DFT results

HSE gives Ce_Si in zinc-blende GeSi (F-43m) a distance between Ce and its nearest neighbor Ge in the +1 charge state of 2.75 Å, an off-center displacement of Ce (charge state +1) of 1.16 Å, a distance between Ce and its nearest neighbor Ge in the -1 charge state of 2.79 Å and an off-center displacement of Ce (charge state -1) of 1.14 Å.